Simulation summary

| Crystal | Symmetry | Theory | Log moment slope with log volume | Hydrostatic bulk modulus [GPa] |
|---|---|---|---|---|
| CoRh₄ZnGa₂ | P4/mmm | r²SCAN | 0.35 | 213 |